Calculated properties

r²SCAN run on La3Y9Sc7Ga12SbO48 (R3), (02-21) surface (remark: may be polar) finished: surface energy σ = 1.43 J m⁻²
r²SCAN run on MgTiSb2O8 (Immm), (100) surface finished: surface energy σ = 0.65 J m⁻²
r2SCAN+rVV10 run on BeCdTe2 (I-42d), (114) surface plane finished: surface energy σ = 0.60 J m⁻²
r²SCAN run on PrMo2Si2C (P4/mmm), (001) surface, another cut finished: surface energy σ = 1.60 J m⁻²
r²SCAN run on GaZn2CuS4 (I-4), (100) surface plane finished: surface energy σ = 1.09 J m⁻²
r²SCAN run on Ag4Ca3I10 (P-1), (101) surface plane finished: surface energy σ = 0.15 J m⁻²
r²SCAN run on ReTa3 (Immm), (112) surface plane finished: surface energy σ = 2.95 J m⁻²
r²SCAN run on TaNb6Al (I4/mmm), (100) surface finished: surface energy σ = 2.44 J m⁻²